[MACE-MPA-0 (machine-learned potential)] NaAlH4 (P42/nmc): lowest optical phonon at the zone centre (negative if imaginary) = -405.8 cm⁻¹